{"formula": "Ba8Au2P", "sg": "C2/m", "xc": "MACE-MPA-0 (machine-learned potential)", "bulk modulus K [GPa]": 18}
{"formula": "B₄PAs₂Sb", "sg": "R3m, no. 160", "case": "(112̄0)-oriented surface, 5.1 Å film", "xc": "DFT-PBEsol", "surface energy σ [J m-2]": 1.50}